DFT results

Cu2O(100) surface bearing 5.6 bridging OH groups per nm², representing the native oxide of copper, reaction CoCp2 → Co(C5H5)* + C5H5* (CoCp2 = bis(cyclopentadienyl)cobalt), 1.43 nm² supercell | rev-vdW-DF2//r2SCAN+rVV10 (remark: r2SCAN+rVV10 missed its lab check on barriers; a higher saddle may lie on the way; a lower path may exist; a spin crossing wasn't calculated; its electronic state is in doubt) | barrier height measured from the adsorbed state: 2.36 eV | ETS relative to the separated reactants: 1.75 eV
Pca2_1 Hf0.5Zr0.5O2 (110) slab in vacuum (8 cation layers), polarization along c, alternating Hf and Zr planes, 1 O per 37 Å² cell on each surface replaced by 2 Cl each | r2SCAN+rVV10 (remark: the same calculation in HSE06 missed its lab check; the k-mesh can miss a band edge) | ionisation energy from the bulk band edge (mean of both faces): 8.88 eV
normal-density amorphous SiO2 generated by bond switching, reaction Si-O + H2O → Si-OH + H-O of one molecule with one Si-O bond, for one representative 1.6 Å Si–O bond, attacked Si coordinated by 4 O, leaving O by 2 Si, Si–O–Si angle 156° | PBE0-D3(BJ) on r2SCAN+rVV10 geometries (remark: not checked against measurements; the glass is a bond-switching model) | energy of the pre-reaction complex relative to the gas-phase molecule and the bare glass: -0.44 eV
regular Si-Si bond with added 2 H near the interface of nitrided SiO2 on Si(001), in the silicon, 1.2 Å away from interface 1 | TASK (remark: one site in one model; one charge is only metastable; the same calculation in HSE06 missed its lab check) | ε(+2/0) − E_VBM, Si: -0.58 eV | ε(+1/0) − E_VBM, Si: -1.51 eV
amorphous InGaZnO4, O atom (neighbours Ga at 1.85 Å (which has 4 O), Zn at 2.11 Å (4 O), Zn at 2.14 Å (4 O), In at 2.17 Å (6 O)), defect-free, quenched sample 2 | r2SCAN ΔSCF (remark: not checked against measurements; a learned potential made the glass) | O 1s BE shift vs. mean O BE of the defect-free film: 0.64 eV
AlN, tin substituting for aluminum (Sn_Al), net charge -1 per defect, number density 1 x 10^20/cm^3, scattering by free charge carriers excluded | r2SCAN + T-matrix and Boltzmann transport (remark: this method missed its lab check on dopants that give free carriers; the defect's scattering is probably a little low) | avg. phonon-defect scattering rate (ΔIFC only, f = 2 THz): 4.6 ns⁻¹ | avg. phonon-defect scattering rate (ΔIFC only, f = 3 THz): 85 ns⁻¹ | avg. phonon-defect scattering rate (ΔIFC only, f = 4 THz): 350 ns⁻¹ | avg. phonon-defect scattering rate (ΔIFC only, f = 6 THz): 89 ns⁻¹ | avg. phonon-defect scattering rate (ΔIFC only, f = 8 THz): 120 ns⁻¹ | avg. phonon-defect scattering rate (ΔIFC only, f = 12 THz): 120 ns⁻¹
TaF5 adsorbate on a clean NiSi(010) substrate, space group Pnma (No. 62, standard setting), b shortest, coverage 0.89 per nm², reacted: split into TaF4 (on Si) and F (on Si), 1 Ta-F bond opened | r2SCAN+rVV10 (remark: not checked against measurements; the thin slab distorts; counts from the monomer, though the vapour can be largely dimers; other products may be lower) | adsorption energy of the reacted state relative to the gas-phase molecule (negative if exothermic): -1.89 eV
clean (111) surface of copper, reaction 2 C6H5S* → (C6H5S)2 at a full inhibitor layer of benzenethiol (bound by PhSH → C6H5S* + ½ H2; 5.4 per nm²), 1.48 nm² supercell | transition-state theory on r2SCAN+rVV10 (remark: this method missed its lab check on layers' densities and losses; from a constrained structure, not a true saddle; with estimated vibrations) | Arrhenius activation energy Ea,f of the forward step, T = 250 °C: 2.02 eV | log₁₀(Af/s⁻¹) at 250 °C: 13.5 | log10[k₊ (s⁻¹)] for the forward reaction at 250 °C: -6.0
sinoite (Si2N2O), oxygen-vacancy pair (O_N–Va_Si), charge -2, spin 1/2, about C1 symmetry, nucleus: O with 2 Si at 1.62 Å, part of the defect, 3.04 Å from the atom with the most spin | r2SCAN on HSE06 geometries | nuclear quadrupole coupling constant of ¹⁷O: -4.75 MHz | net spin within the atom's Voronoi cell: -0.001 electrons
amorphous In-Ga-Zn oxide (In:Ga:Zn = 2:2:1), In atom (bonded to 6 O; to 5 O without the defect; 2.86 Å from the defect) at interstitial H (charge -1; as a hydroxyl; nearest metals Ga at 2.7 Å, In at 2.7 Å, In at 2.8 Å, In at 2.9 Å and In at 3.1 Å) | DFT-r2SCAN (remark: such values missed their lab check, which had only other elements; a learned potential made the glass; metals trap two of the electrons, and in HSE06 such forms are almost never as stable as charge +1) | ¹¹⁵In C_Q: -208 MHz | quadrupolar asymmetry: 0.46
GaAs, lead substituting for gallium (Pb_Ga), defect charge +1, carrier-phonon scattering not included | HSE06 (partly with r2SCAN force constants) + T-matrix and Boltzmann transport (remark: the same calculation in r2SCAN missed its lab check on dopants that give free carriers; the defect's scattering is probably a little low; from a small supercell, whose images affect the defect strongly) | phononic thermal conductivity at 300 K with 1 × 10¹⁷ defects per cubic centimeter: 46.1 W m⁻¹ K⁻¹ | κL at 300 K with 1 × 10¹⁸ defects/cm³: 45.0 W m⁻¹ K⁻¹ | lattice thermal conductivity κl (300 K, 1e19 defects/cm³): 39.3 W m⁻¹ K⁻¹ | lattice heat conductivity for 1 × 10²⁰ defects per cubic centimetre at 300 K: 25.5 W m⁻¹ K⁻¹ | lattice thermal conductivity at 300 K for a defect concentration of 1 × 10²¹ cm⁻³: 10.4 W m⁻¹ K⁻¹
AlAs, copper at an interstitial site (Cu_i), defect charge +1, carrier-phonon scattering not included | r2SCAN + T-matrix and Boltzmann transport (remark: this method missed its lab check on dopants that give free carriers; the defect's scattering is probably a little low) | critical defect density nc for a 10% loss of lattice thermal conductivity (LTC) at 300 K: 2.4e+18 per cm³ | critical defect density nc for a 50% loss of lattice thermal conductivity (LTC) at 300 K: 3.7e+19 per cm³
gaseous GaH2(NiPr2), name: (diisopropylamido)dihydridogallium | ωB97M-V//ωB97X-D3(BJ) (remark: not checked against measurements; the ion is at best metastable) | adiabatic electron affinity: -0.04 eV | vertical detachment energy (VDE) of the anion: 0.72 eV
greenockite (CdS), tungsten at an interstitial site (W_i), at the chemical-potential limit giving the lowest formation energy, Δμ(W) = 0 eV (elemental reference) | r2SCAN+rVV10 with HSE06 band edges (remark: a lower state may be missing; not checked against measurements) | formation energy at the VBM for charge state +2: 2.03 eV | formation energy at the VBM for charge state +1: 3.54 eV
cubic TaC (space group Fm-3m, no. 225), Ni impurity, chemical potentials bounded by the elemental phases or spontaneous vacancy formation, competing compounds not considered | optB86b-vdW on r2SCAN geometries (remark: the same calculation in r2SCAN missed its lab check) | equilibrium Ea for C-vacancy-assisted diffusion from the ground-state site, Ta-rich: 2.68 eV | equilibrium activation energy for diffusion by the C vacancy mechanism, relative to its most stable site (C-rich limit): 3.32 eV
transition state in the aqueous cleavage of the Ge-H bond of GeH(GeH3)2-H (a cluster model of germanium) by HF2⁻, 4 further explicit waters, etchant at 1 mol/L, direct path with no adduct; at this point: Ge-F forms, Ge-H breaks and H transfer | ωB97M-V/SMD//B3LYP-D4 | Wiberg bond index (WBI) for the Ge-H bond to the departing group: 0.34 | IAO partial charge of the central Ge: 0.43 e | leaving-hydrogen IAO charge: -0.23 e | WBI(Ge–F, forming): 0.33